Calculated properties

formula  symmetry  method  electron-phonon coupling strength calculated with r2SCAN at a hole concentration of 0.1 per atom  logarithmic average phonon frequency ω$_{log}$ at 0.1 holes per atom in r2SCAN [meV]  superconducting T$_{c}$ from an anisotropic r2SCAN calculation at a hole concentration of 0.1 per atom [K]  SC transition temperature (r2SCAN, hole-doped, 0.1 h⁺/atom) [K]  experiment
indium(III) antimonide-I  -  r2SCAN  0.29  8.0  0.0  0.0  InSb (like A5): superconducting temperature 4.8 K (metastable, quenched from 170 kbar into liquid N2)
Cd$_{3}$ZnTe$_{4}$  #215  r2SCAN  0.31  4.8  0.0  0.0  -
Cu$_{2}$CdGeSe$_{3}$S  #8  r2SCAN  0.30  11.6  0.0  0.0  -
Ga$_{2}$SiTe  #122  r2SCAN  0.39  14.8  0.4  0.4  -
GeSi$_{7}$  #215  r2SCAN  0.35  29.8  0.5  0.5  -
AgHg$_{2}$AlSe$_{4}$  #121  r2SCAN  0.51  6.9  0.9  0.8  -
GeSe2  P-3m1  r2SCAN  0.78  6.7  3.2  3.0  -
GaAlN$_{2}$  #26  r2SCAN  0.27  35.4  0.0  0.0  -